RhNi₃Si₂ in Pmc2₁, orthorhombic, (010) facet, 20.7 Å film
functional: HISS
calculated band gap: 0.00 eV

CaZnGe in P-6m2, hexagonal
functional: DFT-LDA
density of states within about 0.2 eV of the Fermi energy: 0.262 states/eV per atom

Mg₃Ga₂Si₃N₈ in P-4, tetragonal, substitutional Ni impurity at the Ga site (Ni(Ga)) (site 1 of 2), 1 in 4
functional: HSE06 hybrid DFT
calculated maximum gap around the Fermi energy: 2.502 eV
calculated occupied-unoccupied gap: 2.502 eV
total magnetic moment per cell: 3 μB
max. atomic spin moment m_s: 1.864 μB

La₂ScTe₂S₂ in I4/mmm, tetragonal, (100) facet, 4.8 Å film
functional: GGA-PBEsol
surface energy: 0.50 J m-2

SnGe in Cm
functional: optB88-vdW
remark: doubtful: it includes the strain energy of another functional's geometry
formation energy: 0.05 eV atom⁻¹

Mg₃BN₃ in P4/mmm, tetragonal, (110) facet, 4.4 Å film
functional: BLYP
ionization potential: 3.94 eV

MgSc₃Pt₂ in Pmc2₁, orthorhombic, neutral Mg on the Pt site (Mg(Pt)) (next to 4 Mg and 5 Sc), 24-atom cell, from the pure elements
functional: PET-OMAD-S (machine-learned potential)
formation energy E_f: 3.23 eV

TiV2Mn in Immm, (100) surface, 8.8 Å film
functional: BEEF-vdW
remark: doubtful: it includes the strain energy of another functional's geometry
surface energy: 2.63 J m-2

scheelite-type SrMoO₄, substitutional H impurity at the O site (H(O)), 6.25% H
functional: PBEsol+DMFT
largest local d moment surviving at long times in the paramagnet: 0.885 μB
max. instantaneous d moment: 1.695 μB

AgCuGeSe₃ in Cc, monoclinic
functional: r2SCAN meta-GGA
separation of the closest pair of atoms: 2.340 Å

Hf₂ZnN in R-3m, rhombohedral, (11-20) facet, 4.8 Å film
functional: DFT-LDA
work function Φ: 3.41 eV

Rb4ZnP2 in R-3m
functional: GGA-PBEsol
m_h* (harmonic average over directions): 1.763 mₑ
VRH shear modulus G: 7.70 GPa
Young's modulus (Voigt–Reuss–Hill average): 19.96 GPa
elastic tensor component C11: 28.82 GPa
elastic tensor component C12: 10.64 GPa
elastic tensor component C13: 7.40 GPa

V₃Fe₃Al₂ in R3m, rhombohedral
functional: r2SCAN meta-GGA
lattice constant a: 4.080 Å
c: 20.11 Å

RbPdF₆ in R-3m, rhombohedral
functional: HSE06 hybrid DFT
remark: doubtful: the cells may be in different spin or electronic states, so their differences needn't come from the stated change
density of states within about 0.2 eV of the Fermi energy: 0.737 states/eV per atom

RuSn4 in Ccce, (110) surface, 11.0 Å film
functional: r²SCAN+rVV10
density of states within about 0.2 eV of the Fermi energy: 0.483 states/eV per atom

Cu₂GeS₃ in Imm2, orthorhombic, (010) facet, 16.5 Å film
functional: r2SCAN meta-GGA
surface energy: 0.38 J m-2